Calculated properties

Q: What does PBEsol give for the band of the Al-O stretch of OH bonded to Al and Hf (one mode per cell) at the reacting site after the step O-H* + HfCl4 → O-HfCl3* + HCl on AlN(10-10), with one OH on each top Al and one H on each top N (0.9 nm² cell) (remark: not checked against measurements; the product may have lower forms; rough, from few k-points)?
A: The in-plane infrared intensity I$_{x}$ + I$_{y}$ per cell is 2.7 km/mol.

Task: estimate the rev-vdW-DF2 result for the band of the Si-O stretch of O bonded to Ir and Si (mixed with the rock of CH2 bonded to two C; 2 modes per cell) at the reacting site after the step O-H* + Ir(EtCp)(cod) → O-Ir(cod)* + EtCpH (cod = 1,5-cyclooctadiene) on (101) surface of α-cristobalite SiO$_{2}$ with 4.9 Q³ silanols/nm² (1.6 nm² cell) (remark: not checked against measurements; the product may have lower forms).
Answer: out-of-plane IR intensity per cell 170 km/mol